Compound & Symmetry & Case & Theory & Remark & Result \\
\hline
Cu$_5$Ag$_2$Ni & No. 47 & neutral point defect V$_{\mathrm{Ni}}$, supercell size: 32 atoms, reference: pure elements & r2SCAN+rVV10 & - & formation energy 1.2 eV \\
In3Al2P5 & C2/m & - & DFT (r2SCAN) & - & shortest distance between two atoms 2.528 Å \\
La2Rh2Pd & P4/mbm & (101) surface, 5.1 Å film & DFT (PBEsol) & - & work function 2.9 eV \\
Nb3MoRu2 & - & (010) film, about 13 Å thick ({110} on the underlying cubic axes) & DFT (PBEsol) & - & work function 4.5 eV \\
ZrHfBa$_2$O$_6$ & No. 225 & neutral point defect Hf$_{\mathrm{i}}$, supercell size: 40 atoms, reference: pure elements & DFT-LDA & doubtful: it includes the strain energy of another functional's geometry & formation energy 6.9 eV \\
InHS & No. 2 & point defect Sb$_{\mathrm{S}}$, 1/8 substitution & rVV10 & - & substitution energy 2.3 eV \\
IrTi$_2$Ge$_2$(0 0 1) & No. 12 & 8.4 Å thick & HISS & - & computed band gap 0.0 eV \\
Ga$_5$Sr(11$\bar{2}$0) & No. 191 & 9.1 Å thick & optB88-vdW & doubtful & density of states within about 0.2 eV of the Fermi level 0.532 states/eV per atom \\
CaMg2AsSb & P3m1 & (11-20) surface, 9.0 Å film & hybrid DFT (HSE06) & - & electron affinity 3.0 eV \\
ZrPbF$_6$(1 1 0) & No. 67 & 12.5 Å thick & r2SCAN+rVV10 & - & electron affinity 3.0 eV \\
Pd$_5$ScS & No. 123 & neutral point defect S$_{\mathrm{i}}$, 28-atom simulation cell & DFT (r2SCAN) & - & largest shift of a host atom 1.686 Å \\
ordered AlAs$_{0.75}$Sb$_{0.25}$ & No. 38 & neutral point defect V$_{\mathrm{Sb}}$, supercell size: 48 atoms, reference: pure elements & DFT (r2SCAN) & - & formation energy 3.3 eV \\
MgZn3Cd2S4Se2 & P1 & - & DFT (PBEsol) & - & hole mass (harmonic mean over directions) 0.376 m_e; median energy of the optical transitions 5.631 eV; energy of mixing from Mg2CdS2Se and Zn2CdS2Se in the Cmc21 structure 3.541 meV/atom \\
melilite-type ZnSr$_2$Ge$_2$OS$_6$ & - & - & DFT (r2SCAN) & - & shear modulus (Hill average) 25.50 GPa; Young's modulus (Hill average) 65.28 GPa; elastic constant C11 88.88 GPa; elastic constant C12 38.01 GPa; elastic constant C13 26.52 GPa; elastic constant C33 86.38 GPa \\
Ta$_2$WTi$_2$C$_5$ & No. 160 & neutral point defect C$_{\mathrm{i}}$, supercell size: 40 atoms, reference: pure elements & PET-OMat-S (machine-learned potential) & - & formation energy 5.4 eV \\
BaAgSn & P213 & (001) surface, 14.5 Å film & DFT (PBEsol) & - & work function 3.3 eV \\
Pd2ZnIn2 & - & (100) film, about 10 Å thick (on the ordered crystal's own axes), with Sn for the outermost In & HISS+SOC & - & work function 4.8 eV \\
β-USi$_2$(11$\bar{2}$0) & - & 10.0 Å thick & PBEsol+SOC & doubtful: differences from other cells or methods may come from unequal k-meshes, smearings or other settings & surface energy 1.6 J/m2 \\
TiZr$_2$N(11$\bar{2}$0) & No. 194 & 6.3 Å thick & r2SCAN+D3(BJ)-ATM+SOC & doubtful: it includes the strain energy of another functional's geometry & surface energy 2.2 J/m2 \\
Al$_2$Ga$_2$Yb(1 0 0) & No. 139 & 6.2 Å thick & DFT (r2SCAN) & - & work function 4.3 eV \\
YNa$_2$KBr$_6$ & No. 146 & - & hybrid DFT (HSE06) & - & mean electron effective mass 0.38 m_e \\
MgAu4Zn2Al & R-3m & Ge substituting for Al, 1 in 4 & vdW-DF2 & doubtful: it includes the strain energy of another functional's geometry & substitution energy 1.1 eV \\
La3AgO6 & P2/m & Ra substituting for La (6-fold site), 1 in 12 & DFT (PBEsol) & doubtful: the moment doesn't fit the electron count, so bands are partly filled on this k-mesh & net spin moment of the cell 0.807 μB; largest spin moment on one atom 0.084 μB \\
CrInCs$_2$I$_6$(1 1 0) & No. 225 & 8.3 Å thick & hybrid DFT (HSE06) & not the ground state & mean distance to the nearest neighbour 3.027 Å; distance between the film's outermost nuclei 7.542 Å; shortest distance between two atoms 2.688 Å \\
In2PBi & I-42d & Sn substituting for Bi, 1 in 8 & hybrid DFT (HSE06) & - & computed gap between filled and empty levels 0.000 eV \\
AlCo$_3$Y$_2$Ge$_4$ & No. 115 & - & rVV10 & - & density of states within about 0.4 eV of the Fermi level 0.671 states/eV per atom; largest spin moment on one atom 0.000 μB \\
ordered Hf$_{0.5}$Ti$_{0.5}$F$_3$ & No. 225 & point defect Lu$_{\mathrm{Hf}}$, 1/4 substitution & DFT (PBEsol) & doubtful & change in volume per atom 0.562 % \\
ordered Sc$_3$In$_{0.25}$Al$_{0.75}$ & No. 123 & point defect Tl$_{\mathrm{Al}}$ (site 2 of 2), 1/6 substitution & hybrid DFT (HSE06) & - & density of states within about 0.4 eV of the Fermi level 1.118 states/eV per atom \\
PbCa$_4$Te$_5$ & No. 139 & - & DFT (PBEsol) & - & elastic Debye temperature 226.9 K \\
Co$_3$WTi$_2$Ge$_3$(0 1 0) & No. 38 & 15.7 Å thick & HSEsol & - & net magnetic moment 0.4 μB/atom \\
Ni7In3 & C2/m & (100) surface, 19.5 Å film & DFT (PBEsol) & - & surface energy 1.6 J/m2 \\
ZnCuAuRh & No. 216 & - & DFT-LDA & doubtful: it includes the strain energy of another functional's geometry & formation energy -0.2 eV/atom \\